transition-state theory with Eckart tunneling on ωB97M-V//ωB97X-D3(BJ) predicts that the gas-phase ligand-exchange reaction PtCl₂(CO)₂ + In(CH₃)₃ → Pt(CH₃)Cl(CO)₂ + In(CH₃)₂Cl (remark: not checked against measurements) has a log₁₀ reaction probability per collision (100 °C, high-pressure limit) of -10.0, a log₁₀ reaction probability per collision (200 °C, high-pressure limit) of -9.2, a log₁₀ reaction probability per collision (300 °C, high-pressure limit) of -8.7 and a log₁₀ reaction probability per collision (400 °C, high-pressure limit) of -8.4.

transition-state theory with Eckart tunneling on ωB97M-V//ωB97X-D3(BJ) predicts that the homogeneous gas-phase step Ir(Me-amd)(CO)₂ + CH₃ ⟶ Ir(CH₃NC(CH₂)NCH₃)(CO)₂ + CH₄, with Me-amd = N,N'-dimethylacetamidinate (Me-amd: N,N'-dimethylacetamidinate) (remark: not checked against measurements) has a log₁₀ reaction probability per collision (100 °C, high-pressure limit) of -9.3, a log₁₀ reaction probability per collision (200 °C, high-pressure limit) of -8.4, a log₁₀ reaction probability per collision (300 °C, high-pressure limit) of -7.8 and a log₁₀ reaction probability per collision (400 °C, high-pressure limit) of -7.2.

transition-state theory with Eckart tunneling on ωB97M-V//ωB97X-D3(BJ) gives the gas-phase silylation Sc(Me-amd)3 + SiH4 → Sc(Me-amd)2(SiH3) + HMe-amd (HMe-amd: N,N'-dimethylacetamidine, Me-amd: N,N'-dimethylacetamidinate) (remark: not checked against measurements) a log₁₀ reaction probability per collision (100 °C, high-pressure limit) of -20.4, a log₁₀ reaction probability per collision (200 °C, high-pressure limit) of -15.9, a log₁₀ reaction probability per collision (300 °C, high-pressure limit) of -13.7 and a log₁₀ reaction probability per collision (400 °C, high-pressure limit) of -12.2.

transition-state theory with Eckart tunneling on ωB97M-V//ωB97X-D3(BJ) gives the gas-phase reaction RuHCl₃ + H₂ → RuH₂Cl₂ + HCl (remark: this method missed its lab check on rates; a ground state's spin is unsure; needs a change of spin, so may be far slower; a path in another spin may be far faster) a log10 of the fraction of collisions leading to reaction at 100 °C (singlet path, high-pressure limit) of -11.1, a log10 of the fraction of collisions leading to reaction at 200 °C (singlet path, high-pressure limit) of -9.2, a log10 of the fraction of collisions leading to reaction at 300 °C (singlet path, high-pressure limit) of -8.1 and a log10 of the fraction of collisions leading to reaction at 400 °C (singlet path, high-pressure limit) of -7.2.